DFT results

Task: estimate the r2SCAN result for NbAs2 in C2/m, No. 12.
Answer: E_f -0.6 eV per atom

Q: What does PBE give for BAl3As3Sb in Ima2, No. 46 (remark: doubtful: it includes the strain energy of another functional's geometry)?
A: The E_f is -0.1 eV per atom.